Formula  Symmetry  Theory  Formation energy per atom [eV per atom]
La2Ir3CuGa4  P-4m2  r2SCAN  -0.70
MnFe2(PO4)3  C2/c  r²SCAN+U  -2.19
MnCmOTe2  C2/m  r2SCAN  -1.68
IrCoHfMg  F-43m  r2SCAN  -0.55
NbRb2I4Br2  C2/m  r²SCAN+rVV10  -1.26
PdRu2Ta  P4/mmm  r2SCAN  -0.29
Sn4Au3CaBa2  P-4m2  r2SCAN  -0.65
Au2AgNi  P4/mmm  r2SCAN  0.03
VNbLaO6  C2  r²SCAN+U  -3.13
SnPdPu  P63/mmc  r2SCAN  -0.71
C10H9F2N3O  P-1  r²SCAN+rVV10  -0.29
KAl2O6P  C2/c  r2SCAN  -2.87
SnN7H16Se3  P-1  r²SCAN+rVV10  -0.20
AlTi3O  Pm-3m  r2SCAN  -1.30
MoTeSe  P-6m2  r²SCAN+rVV10  -0.50
MoWCu2Sr4O12  P4/m  r²SCAN+U  -2.44
Mg15Mn  P-6m2  r2SCAN  0.02
SrPd3As  P4/nmm  r2SCAN  -0.76
tin(II) phosphate (Sn3(PO4)2)  P21/c  r2SCAN  -1.99
Ho2UN4  Pbam  r2SCAN  -1.88
CoMgY4  F-43m  r2SCAN  -0.06
Mn6La4O19  I23  r²SCAN+U  -2.54
Pd3Sb2Se2  C2/m  r2SCAN  -0.36
RhK2Br5  Cmcm  r²SCAN+rVV10  -1.23